## tetragonal RbMnP (space group P4/nmm, no. 129)
rev-vdW-DF2+SOC results
total magnetic moment per atom: 0.00 μB/atom

## monoclinic SrV2MoO8 (space group C2/m, no. 12)
GGA-PBEsol results
remark: doubtful: it relaxed to a cell whose proportions differ from the given one's by over 8%
total magnetic moment per atom: 0.14 μB/atom

## orthorhombic Mg2FeO4 (space group Cmmm, no. 65), UUD spin structure
HSE results
total magnetic moment per atom: 0.10 μB/atom

## orthorhombic Ce3Pt4Ge2Si2 (space group Immm, no. 71), at 4.5 GPa
HSE results
remark: doubtful: the cells may be in different spin or electronic states, so their differences needn't come from the stated change
total magnetic moment per atom: 0.29 μB/atom

## C4H12Br4FeP (space group F-43m), -1% biaxial strain in the (001) plane
r2SCAN+D3(BJ) results
total magnetic moment per atom: 0.23 μB/atom

## tetragonal FePbGe (space group P4/mbm, no. 127)
MS-PBEl results
total magnetic moment per atom: 0.78 μB/atom

## trigonal U4ReOsAl6 (space group P-3m1, no. 164), ε_[0001] = +4.5%, uniaxial
r²SCAN results
total magnetic moment per atom: 0.89 μB/atom

## tetragonal CrPt6Sn (space group P4/mmm, no. 123)
MS1 results
total magnetic moment per atom: 0.37 μB/atom

## trigonal SrRhPdO6 (space group P312, no. 149)
GGA-PBEsol results
total magnetic moment per atom: 0.30 μB/atom

## hexagonal cesium nickel fluoride, ferromagnetic order
GGA-PBEsol results
total magnetic moment per atom: 0.40 μB/atom
measured: CsNiF3 (phase not stated): saturation moment per atom = 0.12 μB (4.2 K, not the form ordering near 2.7 K)

## tetragonal UGeSe (space group I4/mmm, no. 139), ε_[001] = +1%, uniaxial
HSE results
total magnetic moment per atom: 0.71 μB/atom

## orthorhombic Cu2ZnTiS2Se2 (space group Ama2, no. 40)
optPBE-vdW results
total magnetic moment per atom: 0.03 μB/atom